First-principles data

Crystal, Space group, System, Method, Remark, Result
cubic Nb-Mo compound NbMo, "Pm-3m, cubic", -, optB88-vdW, -, density of states within about 0.2 eV of the Fermi level 0.605 states/eV per atom
PtNi3Al4, P4/mmm, -, DFT-PBEsol, -, density of states within about 0.2 eV of the Fermi level 0.410 states/eV per atom
hexagonal ReMoP2Cl2, "P-6m2, hexagonal", at 2 gigapascals, PBE+D3(BJ), -, density of states within about 0.2 eV of the Fermi level 0.816 states/eV per atom
rhombohedral Li-Ca-Mg-Sn compound Li4CaMgSn2, "R-3m, rhombohedral", -, vdW-DF-cx, -, density of states within about 0.2 eV of the Fermi level 0.132 states/eV per atom
tetragonal Hg2STe, "P4/nmm, tetragonal", at 3 gigapascals, AM05, -, density of states within about 0.2 eV of the Fermi level 0.447 states/eV per atom
monoclinic hafnium zirconium tungsten carbide (HfZr2WC4), "Cm, monoclinic", uniaxially strained by +1% along [001], DFT-PBEsol, -, "density of states within about 0.2 eV of the Fermi level 0.297 states/eV per atom; energy relative to the unstrained cell 1.563 meV/atom; uniaxial stress, positive in tension 4.491 GPa"
rhombohedral In2Ga3As3Bi2, "R3m, rhombohedral", -, PBE+D3(BJ), -, density of states within about 0.2 eV of the Fermi level 0.193 states/eV per atom
cubic Zr-Ag compound Zr3Ag, "Pm-3m, cubic", -1.5% (001) biaxial strain, DFT-PBEsol, -, "density of states within about 0.2 eV of the Fermi level 1.287 states/eV per atom; mean Fermi velocity 2.900 10⁵ m/s; energy relative to the unstrained cell 3.303 meV/atom; mean in-plane stress, positive in tension -1.668 GPa"
rhombohedral Pd-Ni compound PdNi, "R-3m, rhombohedral", -, r2SCAN+rVV10, -, density of states within about 0.2 eV of the Fermi level 0.651 states/eV per atom; mean Fermi velocity 4.717 10⁵ m/s; spin polarisation near the Fermi level -58.00 %; largest spin moment on one atom 0.940 μB
orthorhombic Ti3Hf2SiCN3, "Imm2, orthorhombic", at 1.5 gigapascals, DFT-PBEsol, -, density of states within about 0.2 eV of the Fermi level 0.406 states/eV per atom
trigonal Nb2CN, "P3m1, trigonal", -, DFT-PBE, -, density of states within about 0.2 eV of the Fermi level 0.684 states/eV per atom
hexagonal molybdenum phosphide (MoP), "P6_3/mmc, hexagonal", -, DFT-PBE, -, density of states within about 0.2 eV of the Fermi level 1.025 states/eV per atom; energy relative to the WC type structure 608.7 meV/atom
orthorhombic niobium tungsten vanadium silicide (NbWV2Si4), "Pmm2, orthorhombic", -, rev-vdW-DF2, -, density of states within about 0.2 eV of the Fermi level 0.569 states/eV per atom
β-MoGe2, "I4/mmm, tetragonal", -, DFT-PBE, -, density of states within about 0.2 eV of the Fermi level 0.225 states/eV per atom; mean Fermi velocity 3.985 10⁵ m/s
ZrTaW2N4, R-3m, -, DFT-PBEsol, -, density of states within about 0.2 eV of the Fermi level 0.480 states/eV per atom
YInN2, P4/mmm, -, DFT (r2SCAN), doubtful, density of states within about 0.2 eV of the Fermi level 0.009 states/eV per atom